cubic perovskite SrNbO3 (Pm-3m) by r2SCAN meta-GGA => net magnetic moment 0.00 μB per atom
SrBe₂Si₂O₇ (#31) by r2SCAN meta-GGA => formation energy -3.13 eV per atom